Calculated properties

C substituting for Be (C$_{Be}$) in wurtzite beryllia was studied in DD-RSH-CAM, where its closest carbon–oxygen distance, charge state -1 equals 1.17 Å, its displacement of C from the lattice site in charge state -1 equals 1.66 Å, its closest carbon–oxygen distance, charge state -2 equals 1.26 Å, its displacement of C from the lattice site in charge state -2 equals 1.74 Å, its closest carbon–oxygen distance, charge state -3 equals 1.36 Å and its displacement of C from the lattice site in charge state -3 equals 1.80 Å.